DFT results

Within DFT (PBEsol), ScInAl2N4 [I-4] is found to have an E_form of -1.15 eV atom⁻¹.

Within DFT (PBEsol), SrHf3O6 [R32] is found to have an E_form of -3.07 eV atom⁻¹.

Ca4CI4 [I4/mmm] was studied in SevenNet-0 (machine-learned potential), where its E_form equals -1.06 eV atom⁻¹.

Within r2SCAN meta-GGA, Ta2Cl [C2/m] is found to have an E_form of -0.13 eV atom⁻¹.